Task: estimate the PBE+D3(BJ) result for SbNbS4 (space group P-6m2) (-1% biaxial strain parallel to (0001)).
Answer: volume per atom 20 Å³ per atom

Q: What does DFT-PBEsol give for MgZnSi2N4 (space group P2_1) (+0.75% biaxial strain parallel to (001))?
A: The lattice parameter a is 5.292 Å, the b is 5.059 Å, the lattice parameter c is 6.311 Å, the crystal density is 3.968 g/cm³, the average nearest-neighbor distance is 1.825 Å and the minimum first-shell coordination distance d_min of Zn is 2.042 Å.

Q: What does PET-OMAD-S (machine-learned potential) give for Ti4O5 (space group I4/m) (at 12 GPa)?
A: The volume per atom is 9 Å³ per atom.

Q: What does DFT-PBE give for wurtzite AlN (-0.75% biaxial strain parallel to (0001))?
A: The lowest zone-center optical phonon frequency (negative if imaginary) is 234.4 cm⁻¹ and the mean high-frequency relative permittivity is 4.523.
In experiments on unstrained AlN (P63mc), the electronic permittivity is 4.6.

Q: What does PBE+D3(BJ) give for ordered WS0.25Se1.75 (space group Cm)?
A: The theoretical lowest direct bandgap is 1.200 eV.

Task: estimate the r2SCAN+D3(BJ) result for ordered Ga0.5Al0.5P (space group P-4m2).
Answer: hole eff. mass (directional harmonic avg.) 0.298 mₑ

Task: estimate the MACE-MPA-0 (machine-learned potential) result for PtTl4 (space group Im-3m) (2 GPa).
Answer: incompressibility 44 GPa

Q: What does PET-OMAD-S (machine-learned potential) give for GeGaSbSe4 (space group I-4m2)?
A: The volume per atom is 24 Å³ per atom.

Q: What does DFT-r2SCAN give for ordered Mg0.5Zn0.5O (space group P3m1) (+1.5% biaxial strain parallel to (0001))?
A: The theoretical energy gap is 2.2 eV.
In the lab, Mg0.5Zn0.5O (alloy) shows a band gap of 4.5 eV (film, metastable solid solution).

Q: What does AM05 give for TaNbO5 (space group Pmc2_1)?
A: The theoretical lowest direct bandgap is 2.536 eV.

Q: What does optB86b-vdW give for HfZr3O8 (space group Pmmm) (at 9 GPa) (remark: doubtful)?
A: The hole eff. mass (directional harmonic avg.) is 0.711 mₑ.

Q: What does DFT-r2SCAN give for Hf5MoCN5 (space group P3m1) (8 GPa)?
A: The theoretical energy gap is 0.0 eV.